Calculated properties

Within HSE06 on r²SCAN geometries, an O atom (bonded to 3 Ga and 1 Zn; 3.76 Å from the defect) at an O vacancy (charge +2; the missing O was bonded to 2 Ga and 1 Zn; nearest metals Ga at 1.8 Å, Zn at 2.4 Å, Ga at 2.5 Å, Ga at 3.2 Å and Ga at 3.5 Å) in amorphous oxide of Ga and Zn in the atomic ratio 5:1 (remark: such values missed their lab check; a learned potential made the glass; the sign means little, as η is near 1) is found to have a NQCC C_Q for ¹⁷O of 2.07 MHz.

An O atom (neighbours Ga at 1.88 Å (which has 4 O), Ga at 1.91 Å (4 O), In at 2.18 Å (5 O), In at 2.26 Å (5 O)) in amorphous In-Ga oxide (In:Ga = 1:1) (defect-free, quenched sample 8, 1 eV broadening, energy scale calibrated to ZnO's measured peak) was studied in r²SCAN with half a core hole (remark: such values missed their lab check; a learned potential made the glass), where its O K-edge XANES onset energy at σ = 0.25 Mb equals 533.13 eV, its spectral centroid Ec of the oxygen K-edge absorption in the range 528 to 548 eV equals 539.20 eV, its 1st peak energy in O K-XANES (of 2 peaks) equals 537.0 eV and its absorption peak position E_peak at the O K edge (peak 2 of 2) equals 540.9 eV.

Within ωB97M-V/SMD//B3LYP-D4, the transition state of the first step in aqueous-phase Al-As cleavage of the AlAs model compound Al(OH)2(H2O)-AsH2 by H2O (3 further explicit waters, in pure water, hydrolysis; at this point: Al-As breaks) is found to have an Al(central)–As(leaving) Wiberg index of 0.23, an IAO charge on the central Al atom of 1.50 e and a partial charge on the leaving arsenic from intrinsic atomic orbital analysis of -0.62 e.

The band of the bend of OH bonded to Ru and Si (one mode per cell) at the reacting site after the step O-H* + RuCp2 → O-Ru(C5H5)* + CpH on (101) surface of α-cristobalite SiO2 with 4.9 Q³ silanols/nm² (1.6 nm² cell) was studied in r²SCAN+rVV10 (remark: the product may have lower forms), where its participation of the named motion in the band equals 78 %.

Within ωB97M-V/C-PCM//B3LYP-D4, the aqueous cleavage of the Si-Si bond of Si(OH)-Si at a corner of a ten-atom silicon cage capped with H, as on a (111) face (a cluster model of silicon), by HF2⁻ with NH4⁺ (3 further explicit waters, etchant at 1 mol/L, its parts already together, associative path) (remark: this method missed its lab check; the change with temperature is unreliable) is found to have a log10 of the reaction rate per bond in 1/s from the Eyring equation at 80 °C with the preassociated etchant complex at 1 M of -0.2.

the solution-phase reaction H2O + Sc(OH)2(NHScF2(H2O))(H2O) → Sc(OH)2(NH2)(H2O) + ScF2(OH)(H2O) (H2O solvent) (undissociated molecules at 1 mol/L in pure water, no explicit solvent) was studied in PBE0-D3(BJ)/SMD//B3LYP-D4 (remark: checked against only a few measurements), where its ΔG_rxn at 25 °C equals -43.7 kJ mol⁻¹.

the gas-phase reaction MgCp(OSiMe3) → MgCp + OSiMe3 was studied in PBE0-D3(BJ) (remark: not checked against measurements), where its entropy of reaction at 298 K and 1 bar equals 155 J/(mol K).

Within HSE06 on r²SCAN geometries, an O atom (bonded to 1 In, 1 Ga and 1 Zn; 3.15 Å from the defect) at an O vacancy holding two H (charge +2; as one H on metal and a hydroxyl; the missing O was bonded to 2 In, 1 Ga and 1 Zn; nearest metals Zn at 2.0 Å, In at 2.2 Å, In at 2.3 Å, Ga at 2.5 Å and In at 3.4 Å) in amorphous In-Ga-Zn oxide (In:Ga:Zn = 1:2:1) (remark: such values missed their lab check; a learned potential made the glass) is found to have a NQCC C_Q for ¹⁷O of 3.98 MHz.

Within RPBE, Pd diffusion along the Σ5(210)[001] STGB in fcc Rh (remark: the same calculation in r2SCAN missed its lab check) is found to have a substitutional palladium energy relative to the most stable palladium state there of 0.00 eV, an energy of the Pd–vacancy complex on Rh sites above the most stable Pd configuration there of 1.07 eV and an energy of the Pd interstitial/interstitialcy relative to the lowest-energy Pd configuration there of 1.03 eV.

Hafnium-site zirconium complexed with an oxygen-site vacancy in baddeleyite-type HfO2 (charge -1, spin 1/2, on the O site with 4 Hf at a mean 2.20 Å, about C1 symmetry, nucleus: Hf with 7 O at 2.04 to 2.25 Å, 5.74 Å from the atom with the most spin) was studied in DD-PBE0 on HSE06 geometries, where its site spin magnetisation (Voronoi-cell integration) equals 0.007 electrons.

thermal ALD of Ir on Ir(111) from Ir(CH2CHCH2)3, then O2, then CH3OH (doses: 10 Pa for 2 s then 100 Pa for 10 s then 100 Pa for 10 s, with 5 s purges) was studied in a mean-field microkinetic model on rev-vdW-DF2 (worse than guessing on published processes) (remark: this model missed its lab check; the precursor already loosens a ligand as it lands; the model has no sink for the precursor's carbon, so any that stays limits growth; rests on which adsorbates are assumed to crowd each other; the precursor may go on decomposing, so the real window may end far lower; the film may be impure), where its lower bound of the atomic layer deposition temperature window, scanned over 50–400 °C equals 125 °C.

Within DFT-r2SCAN, an O atom (bonded to 3 Ga; 3.12 Å from the defect) at an O vacancy with one H 2.8 Å away (charge -1; as H on metal; the missing O was bonded to 2 Ga and 1 Zn; the metals nearest to the vacant site are Ga at 1.5 Å, Ga at 1.5 Å, Zn at 2.6 Å, Ga at 3.5 Å and Zn at 3.5 Å) in amorphous oxide of Ga and Zn in the atomic ratio 2:1 (remark: not checked against measurements; a learned potential made the glass; metals trap two of the electrons; without the cell's charged background, about 0.2 eV higher per unit of positive charge; with the core hole its sign may differ) is found to have an initial-state O 1s binding energy relative to the average for oxygen in the defect-free film of -0.07 eV and an initial-state O 1s core-level shift (CLS) from the same atom's binding energy in the pristine structure of -0.14 eV.